Calculated properties

compound  space group  system  theory  atomic volume [Å3/atom]
Al2BeCuNi4  R-3m  nonmagnetic calculation  r²SCAN  10.8